Simulation summary

hybrid DFT (HSE06) run on CrI2Cl, sheet finished: total magnetic moment per atom = 0.75 μ_B/atom
DFT (PBEsol) run on Sb2SSeTe in P21/m, (0 1 0) facet, 4.1 Å thin film finished: conduction band minimum below the vacuum level = 3.65 eV
DFT (PBEsol) run on Cu8O3S in P-42m, neutral point defect S_Cu (next to 2 O), cell size N_atoms = 24 finished: average outward displacement of the defect's nearest neighbors = 0.144 Å, maximum displacement of a host atom from its unrelaxed position = 0.800 Å
SevenNet-0 (machine-learned potential) run on Mg4CdO5 in Immm finished: wavenumber of the lowest-lying optical phonon at the Brillouin zone centre (negative if imaginary) = 81.59 1/cm
DFT (LDA) run on TiSn2S6 in C2/m, 2D sheet, 2-layer stack finished: orientationally averaged effective hole mass (harmonic average) = 0.321 m₀
MACE-MPA-0 (machine-learned potential) run on zinc-blende cadmium oxide, neutral point defect V_O, in the oxygen-rich limit, using a cell of 32 atoms finished: E_form = 2.63 eV
DFT (PBE) run on GeSiO4 in P-421m, (100) surface, 8.7 Å film finished: nearest-neighbor distance averaged over all atoms = 1.777 Å, slab thickness between the outermost nuclei = 8.446 Å, shortest interatomic contact = 1.712 Å
DFT (PBE) run on AlVO4 (aluminum vanadate) in I-4m2, (1 0 0) facet, 7.4 Å thin film finished: ionization potential = 7.97 eV
DFT (LDA) run on HfZrN2 in P-3m1, point defect Sc_Zr, 1 in every 8 substituted finished: energy of substitution = -0.14 eV
PBE+U run on CoFe2O4 (cobalt ferrite) in Fd-3m finished: largest local magnetic moment (spin contribution) = 4.149 μB
DFT (PBE) run on Fe3Ni2 in I4/mmm finished: E_f = -0.05 eV atom⁻¹
DFT (PBEsol) run on VNbO4 in I-4m2, (100) surface, 7.7 Å film finished: vacuum work function = 4.41 eV